Calculated properties

The initial uptake of WF6 after the inhibitor aniline (100 Pa; a full layer wherever it stays) on bare TiN(100) vs. a-SiO2, σ(OH) = 4.1 nm⁻² (P_prec = 10 Pa) was studied in transition-state theory on optB88-vdW//r2SCAN+rVV10 (no better than guessing on published processes) (remark: r2SCAN+rVV10 missed its lab check on sticking probabilities; first steps on ideal surfaces, not a film's selectivity; one patch of a glass that a learned potential made; the slab has a lower form; this approach missed its lab check on selectivity; uptake on TiN(100) is rough), where its log10(rate on TiN(100) / rate on SiO2) at 250 °C equals -5.8, its log10(rate on TiN(100) / rate on SiO2) at 400 °C equals -4.2 and its log10(rate on TiN(100) / rate on SiO2) at 550 °C equals -3.2.

Within r2SCAN+rVV10, a free-standing (001) slab of polar orthorhombic (Pca21) Hf0.5Zr0.5O2 with 6 cation layers (1 × (H⁺ attached to the negative side, Cl⁻ to the positive side) per 26 Å² cell, Hf and Zr occupying alternate planes, polar along c) (remark: not checked against measurements; sensitive to the arrangement of H) is found to have a vacuum level difference between the polar faces (positive minus negative) of 0.40 eV.

Within r2SCAN+rVV10, an inhibitor layer of pentanenitrile (bound by BuCN → C5H8N* + ½ H2) on bare W(110) (1.48 nm² cell) (remark: this method missed its lab check on layers' densities and losses) is found to have an areal density at saturation (limit: no sites left, or further molecules bound more than 2.0 eV less strongly than the first) of 2.7 molecules per nm².

Within RPBE//r2SCAN+rVV10, the removal of one surface atom as TiF2(g) on TiN(111), with a full layer of O in the places of the next N, after adsorbing 12.9 F per nm² (cell area 0.93 nm²) (remark: not checked against measurements; a rebuilt layer, which a real surface needn't reach; an upper bound) is found to have a removal energy at the easiest site found, with any ligands taken from the surface of 4.34 eV.